Calculated properties

orthorhombic ZrSiC2 [Pmn2_1], on the lattice of TiSiC2 by r2SCAN -> mean distance to the nearest neighbour 1.889 Å, mean distance from the Zr site to its 4 nearest neighbours 2.123 Å
hexagonal TiPt2Ga [P6_3/mmc] by PET-MAD-S 1.6 (machine-learned potential) -> lowest optical phonon at the zone centre (negative if imaginary) 42.25 cm⁻¹